Calculated properties

Calculations on a Zn atom (bonded to 3 O; to 4 O without the defect; 1.73 Å from the defect) at an O vacancy (charge 0; the missing O was bonded to 1 In, 1 Ga and 2 Zn; nearest metals Ga at 1.7 Å, Zn at 1.7 Å, In at 2.6 Å, Zn at 2.8 Å and Ga at 3.7 Å) in amorphous InGaZnO4 cooled from the melt at 3 K/ps with DFT (r2SCAN) (remark: such values missed their lab check; a learned potential made the glass) yield a quadrupole coupling C_Q of ⁶⁷Zn of 17.3 MHz and a field-gradient asymmetry η of 0.32.